According to rVV10, P at the S position (P_S) (site 3 of 6) in monoclinic Bi3InS6 (Cm) (1 out of 18) has a substitution energy of 1.91 eV.